First-principles data

formula  symmetry  case  functional  remark  result  lab value
ScPbIO$_6$  P312, no. 149  -  DFT (PBEsol)  -  conduction-band effective mass 0.68 m_0  -
HfZr4Se10  C2/m  neutral Se vacancy (site 1 of 5), 30-atom cell, from the pure elements  r²SCAN+D3(BJ)-ATM  -  ΔE$_f$ 3.66 eV  -
Pd$_2$Al (100)  Pnma, no. 62  5.4 Å film  MEAM (force field)  -  surface energy γ 1.52 J/m^2  -
CoNi (11$\bar{2}$0)  P$\bar{6}$m2, no. 187  7.3 Å film  BEEF-vdW  doubtful: it includes the strain energy of another functional's geometry  surface energy γ 2.48 J/m^2  -
Ti13Si3  Pmm2  neutral Si vacancy (site 1 of 3), 32-atom cell, Si-rich  DFT (PBEsol)  -  ΔE$_f$ 4.23 eV  -
Ag$_{10}$AlCd  C2/m, no. 12  -  MACE-MPA-0 (machine-learned potential)  -  bulk modulus B$_0$ 79 GPa  -
Nb$_4$Co$_3$Ni$_5$  Amm2, no. 38  -  PET-OMat-S (machine-learned potential)  -  shear sound speed (polycrystalline) 2.993 km/s; Debye temperature (elastic) 425.2 K  -
MgZn$_7$S$_5$Se$_3$  Cm, no. 8  -  r²SCAN-L  -  calculated max. energy gap near E$_F$ 2.081 eV; calculated energy gap between occupied and unoccupied states 2.081 eV  -
Rb$_2$NaMnF$_6$  -  thin film exposing the (100) face, about 12 Å thick, with Cl for the outermost F  hybrid DFT (HSE06)  -  net magnetic moment μ 0.40 μ_B/atom  -
RhPd5  Cmmm  (010) surface, 11.6 Å film  HISS  -  electron work function 5.05 eV  -
Zr$_4$Se$_3$Te$_5$  Pm, no. 6  -  HSE06+D3(BJ)  doubtful: it includes the strain energy of another functional's geometry  ΔH$_f$ -1.21 eV atom⁻¹  -
YAsSe (010)  Pnma, no. 62  3.9 Å film  hybrid DFT (HSE06)  -  calculated E$_g$ 0.83 eV  -
Mo2RuNi  P4/mmm  Cu substituting for Ni, 1 in 8  hybrid DFT (HSE06)  -  D(E) averaged from about 0.4 eV below to about 0.4 eV above E$_F$ 0.466 states/eV per atom  -
PdGeS$_3$  -  2D slab  DFT-LDA  doubtful: this method may have relaxed the cell to another structure than the given one  ionization energy 6.40 eV  -
VRh$_2$Pt  Ama2, no. 40  neutral Rh-on-vanadium antisite, 32-atom cell  r²SCAN+SOC  -  D(E) averaged from about 0.4 eV below to about 0.4 eV above E$_F$ 0.942 states/eV per atom  -
Lu$_4$Rh$_7$Ge$_6$  Im$\bar{3}$m, no. 229  neutral Rh self-interstitial, 34-atom cell, from the pure elements  PET-MAD-S 1.6 (machine-learned potential)  -  ΔE$_f$ 2.14 eV  -
SnCdSe$_2$  R3m, no. 160  -  BEEF-vdW  -  volume per atom 34.1 A^3/atom  -
Ru$_2$CuAl$_3$ (100)  Pmma, no. 51  10.4 Å film  DFT-LDA  -  D(E) averaged from about 0.2 eV below to about 0.2 eV above E$_F$ 0.668 states/eV per atom  -
Ti3Ag2  I4/mmm  neutral Ti-on-Ag antisite, 25-atom cell  optB88-vdW  -  D(E) averaged from about 0.4 eV below to about 0.4 eV above E$_F$ 1.220 states/eV per atom  -
δ-Cr  -  substitutional Mn impurity (14-fold site), 1 in 32  PET-OMat-S (machine-learned potential)  -  ΔE$_{sub}$ -0.01 eV  -
Mg$_3$HgTe$_3$Se  R3m, no. 160  -  hybrid DFT (HSE06)  -  ΔH$_f$ -0.90 eV atom⁻¹  -
Cs$_2$CaSe$_2$  Ibam, no. 72  -  DFT (r2SCAN)  -  ΔH$_f$ -1.67 eV atom⁻¹  -
Ta2WB6  R-3m  -  MN12-SX  -  D(E) averaged from about 0.4 eV below to about 0.4 eV above E$_F$ 0.284 states/eV per atom  -
As$_2$Se$_3$  Pnma, no. 62  -  DFT (r2SCAN)  -  calculated E$_g$ 0.93 eV  As2Se3 (amorphous): optical gap = 1.76 eV (298 K, Tauc gap)
TiCoGe  P31m  Si substituting for Ge (next to 6 Co and 3 Ti), 1 in 9  DFT-LDA  -  D(E) averaged from about 0.4 eV below to about 0.4 eV above E$_F$ 0.806 states/eV per atom; electron spin polarization in an energy window around E$_F$ 1.36 %; total spin moment m$_s$ of the cell 0.840 μ_B; maximum spin magnetic moment on a single atom 0.136 μ_B  -
ZrTi$_3$Sb$_2$P$_2$  P3m1, no. 156  neutral Ti-on-Sb antisite (next to 6 Ti), 32-atom cell  r²SCAN+rVV10  -  D(E) averaged from about 0.4 eV below to about 0.4 eV above E$_F$ 0.579 states/eV per atom  -
Ca$_2$NiTe$_4$O$_{10}$Cl$_2$  P$\bar{1}$, no. 2  neutral Te vacancy defect (3-fold site), 38-atom cell  hybrid DFT (HSE06)  -  calculated energy gap between occupied and unoccupied states 1.379 eV; total spin moment m$_s$ of the cell 4 μ_B; maximum spin magnetic moment on a single atom 0.890 μ_B  -
Pt$_2$Sn$_3$  P6$_3$/mmc, no. 194  Cd incorporated on the Sn sublattice (10-fold site), 4.17% Cd  SCAN+rVV10  -  D(E) averaged from about 0.4 eV below to about 0.4 eV above E$_F$ 0.306 states/eV per atom  -
zinc-blende InSb  F-43m  Al substituting for In, 1 in 16  r²SCANh  -  calculated max. energy gap near E$_F$ 0.598 eV; calculated energy gap between occupied and unoccupied states 0.598 eV  undoped InSb (zincblende, F-43m): band gap = 0.17 eV (300 K)
Ta$_2$Ti$_3$C$_5$  R$\bar{3}$m, no. 166  neutral Ti vacancy defect (site 2 of 2), 40-atom cell  r²SCAN-L  -  D(E) averaged from about 0.4 eV below to about 0.4 eV above E$_F$ 0.260 states/eV per atom  -
Lu$_2$Ni$_2$In  P4/mbm, no. 127  Ga incorporated on the In sublattice, 1 in 6  HISS  -  D(E) averaged from about 0.4 eV below to about 0.4 eV above E$_F$ 0.393 states/eV per atom  -
ZrTiGe  I4/mmm  -  BEEF-vdW  doubtful: it includes the strain energy of another functional's geometry  ΔH$_f$ -0.71 eV atom⁻¹  -